Compound & Symmetry & System & Functional & Remark & Length of the most stretched B–N bond at 13% shear strain [Å] \\
\hline
AlN & P63mc & ordered alloy with B on 1 of 8 Al sites, wurtzite structure, neutral Al7BN8 cell of symmetry P3m1, in shear on (10-10) along [-12-10], other stresses relaxed & r2SCAN & past the peak, where the crystal may have given way & 2.522 \\